First-principles data

| compound | space group | method | result |
|---|---|---|---|
| AuCu4In | No. 216 | r²SCAN+SOC | mean atomic volume 14.0 Å^3/atom |
| Ti2TaVC2 | No. 8 | r²SCAN+SOC | formation energy from the elements -0.65 eV/atom |